First-principles data

Compound, Space group, Method, Remark, Formation energy from the elements [eV/atom], experiment
CaAgAs, P6₃mc, vdW-DF2, -, -0.75, -
RuCu₄Au₄, I4/mmm, r2SCAN+rVV10, doubtful: it includes the strain energy of another functional's geometry, 0.14, -
BaSb, P6̄m2, PET-MAD-S 1.6 (machine-learned potential), -, -1.22, -
TiAu₆Pb, C2/m, optPBE-vdW, -, -0.16, -
ordered Mg₀.₂₅Hg₀.₇₅S₀.₅Se₀.₅, R3m, DFT-PBEsol, -, -0.45, -
TiRuFe₂, P4/mmm, revTPSS, not the ground state; doubtful, -0.13, -
PdAu₆Al, I4/mmm, r2SCAN+D3(BJ)-ATM, -, -0.21, -
Ca3V2O8, C2, DFT-r2SCAN, doubtful: it includes the strain energy of another functional's geometry, -3.10, "Ca3V2O8 (R3c): formation enthalpy -3782.5 kJ/mol, or -3.0156 eV/atom (298 K)"
Fe₂Co₃Al, C2/m, DFT-HSE06, -, -0.36, -
CaCePd2As2, Pmma, OFR2, doubtful: it includes the strain energy of another functional's geometry, -1.11, -
GeCu3O4, Pc, DFT-r2SCAN, doubtful: it includes the strain energy of another functional's geometry, -0.92, -
CTe₂ (carbon ditelluride), P4₂/mnm, rVV10, -, 1.10, -
Y₂InC, P6₃/mmc, SevenNet-l3i5 (machine-learned potential), -, -0.51, -
RbCuF6, R-3m, PET-MAD-S 1.6 (machine-learned potential), -, -1.65, -
AlBNSb, P3m1, rVV10, -, 0.12, -
Ni₆Au₂SnPb₁₁, Pm, DFT-r2SCAN, -, 0.04, -
Ga₄GeO₄, Cmc2₁, DFT-HSE06, -, -1.43, -
BaHgP, P6₃/mmc, DFT (LDA), -, -0.81, -
CoCuAl, I4mm, DFT-r2SCAN, -, -0.16, -
Sn₃PtS₆Se₂, C2/m, rev-vdW-DF2, -, -0.46, -
Y₂AlSi, Amm2, MACE-MPA-0 (machine-learned potential), -, -0.69, -
Ba4Zr3Te10, I4/mmm, MACE-MPA-0 (machine-learned potential), -, -1.22, -
Hf₃Zr₃CoSb₂, P6̄2m, r2SCAN+rVV10, -, -0.63, -
ordered Ba₁.₅Ca₀.₅SnO₄, P3̄m1, DFT-HSE06, -, -2.36, -